Calculated properties

HSE06 on r²SCAN geometries predicts that an O atom (bonded to 2 In and 1 Ga at 1.88 to 2.16 Å) in a-InGaZnO4 (low density, 5.53 g/cc) (defect-free, quenched sample 3) (remark: such values missed their lab check; a learned potential made the glass) has a quadrupole coupling C_Q of ¹⁷O of 4.98 MHz.